DFT results

Within scalar-relativistic LDA, a free pair of neutral potassium and thallium atoms (lowest electronic state found, head-on collision, by centre-of-mass energy) (remark: not checked against measurements) is found to have a distance of closest approach (at 300 eV) of 0.876 Å, a distance of closest approach (at 1000 eV) of 0.635 Å and a distance of closest approach (at 3000 eV) of 0.4459 Å.